First-principles data

At the HISS level, the Zr6AlAs2 (10-10) surface (P-62m) (film thickness 6.3 Å) shows a calculated band gap E_g of 0.00 eV.
At the HISS level, the Ni4Zn (10-11) surface (R-3m) (film thickness 8.6 Å) shows a calculated band gap E_g of 0.00 eV.
At the HISS level, a (10-10) film of MgPdGa (about 8 Å thick (on the ordered crystal's own axes)) shows a calculated band gap E_g of 0.00 eV.
At the HISS level, the (100) surface of MgGa2Al2 (I4/mmm) (6.2 Å film) shows a calculated band gap E_g of 0.00 eV.